Ruddlesden–Popper K$_2$SrTa$_2$O$_7$
functional: HSE03
theoretical E$_g$^dir: 3.758 eV

Zr$_3$Ga (No. 223)
functional: MS2
remark: doubtful: it includes the strain energy of another functional's geometry
formation energy from the elements: -0.33 eV per atom

Ta2FeCoPt4 (Cmmm)
functional: PBEsol+SOC
near-Fermi-level density of states (DOS, window half-width ≈ 0.2 eV): 0.699 states/eV per atom
max. atomic spin moment m$_s$: 2.271 Bohr magnetons
maximum absolute site-resolved orbital moment m$_{orb}$: 0.100 Bohr magnetons

BaLaAgS$_3$ (No. 63)
functional: PET-OMat-S (machine-learned potential)
formation energy from the elements: -1.69 eV per atom

V$_6$Ge$_2$P (No. 189)
functional: DFT (PBEsol)
softest optical mode frequency at q = 0 (negative if unstable): 111.8 cm⁻¹

YNiRh (No. 187), same cell size and shape as YNiCu
functional: BEEF-vdW
near-Fermi-level density of states (DOS, window half-width ≈ 0.2 eV): 0.401 states/eV per atom
average Fermi velocity: 2.424 10⁵ m/s
max. atomic spin moment m$_s$: 0.000 Bohr magnetons

MoPt (No. 123)
functional: DFT-LDA
volume: 14.6 Å^3/atom

RhPdZnAl (No. 99)
functional: MS2
near-Fermi-level density of states (DOS, window half-width ≈ 0.2 eV): 0.285 states/eV per atom
average Fermi velocity: 6.093 10⁵ m/s

La2PdSi (Amm2)
functional: HSE06 hybrid DFT
near-Fermi-level density of states (DOS, window half-width ≈ 0.2 eV): 0.302 states/eV per atom
average Fermi velocity: 2.610 10⁵ m/s

CdInGaSnAs4 (I-4)
functional: vdW-DF3-opt2
formation energy from the elements: -0.19 eV per atom

MgInGa$_4$S$_8$ (No. 216), uniaxial strain ∥ [111]: -3%, transverse dimensions constant
functional: DFT (PBEsol)
softest optical mode frequency at q = 0 (negative if unstable): 63.40 cm⁻¹

Cu$_2$SiS$_3$ (No. 36), under uniaxial strain of -2% in the [100] direction
functional: r2SCAN+rVV10
strain energy E$_s$: 2.372 meV per atom
axial stress under uniaxial loading (tensile positive): -2.176 GPa

In$_3$Al$_4$P$_7$ (No. 160)
functional: SOGGA11
m$_h$* (harmonic average over directions): 0.272 m_0

AlBF$_4$ (No. 121)
functional: HSE06 hybrid DFT
formation energy from the elements: -2.44 eV per atom

IrNiCu$_2$ (No. 99)
functional: HSE06 hybrid DFT
theoretical electronic band gap: 0.00 eV

Ba2ZnAu (P3m1)
functional: rSCAN
formation energy from the elements: -0.32 eV per atom

Ca$_2$LaTaO$_6$ (No. 12)
functional: DFT (PBEsol)
m$_h$* (harmonic average over directions): 2.181 m_0
Voigt–Reuss–Hill shear modulus: 52.30 GPa
E$_{Hill}$: 139.4 GPa
ν$_{VRH}$: 0.332
longitudinal sound speed in the polycrystalline material: 5.966 km s⁻¹

zircon-type ScVO$_4$ (No. 141)
functional: PET-OMAD-S (machine-learned potential)
Debye temperature derived from elastic moduli: 501.4 K

Hf2VAu (P4/mmm), on the lattice of Ti2VAu
functional: DFT (PBEsol)
room-temperature resistivity: 22.4 μΩ-cm

CdHg$_2$In$_3$Sb$_3$Se$_3$ (No. 8), same cell size and shape as CdHg$_2$In$_3$Sb$_3$S$_3$
functional: r2SCAN meta-GGA
softest optical mode frequency at q = 0 (negative if unstable): 17.86 cm⁻¹

In$_2$AlN$_3$ (No. 156), under an applied pressure of 10 GPa
functional: HSE06 hybrid DFT
theoretical E$_g$^dir: 1.593 eV

BaCa2Mg6Sb6 (P-31m)
functional: PET-OMat-S (machine-learned potential)
average lattice thermal conductivity at room temperature: 2.724 W m⁻¹ K⁻¹
phonon thermal conductivity perpendicular to the c-axis at room temperature: 2.816 W m⁻¹ K⁻¹
lattice thermal conductivity in the c direction at room temperature: 2.540 W m⁻¹ K⁻¹
isotopically pure lattice thermal conductivity κ$_{pure}$ at room temperature, averaged over x, y and z: 2.744 W m⁻¹ K⁻¹

ZrIn$_2$Ga (No. 123)
functional: PET-OMAD-S (machine-learned potential)
remark: without LO-TO splitting
highest-frequency Γ mode without LO–TO splitting: 197 cm⁻¹

Ti$_3$TaNb$_2$Mn$_3$Ru$_3$ (No. 35)
functional: r2SCAN meta-GGA
near-Fermi-level density of states (DOS, window half-width ≈ 0.4 eV): 0.288 states/eV per atom
maximum zone-centre phonon frequency ω$_{max}$ of the modelled cell: 345.8 cm⁻¹
enthalpy of mixing ΔH$_{mix}$ from the P4mm end members TiNbMnRu and TiTaMnRu: 0.511 meV per atom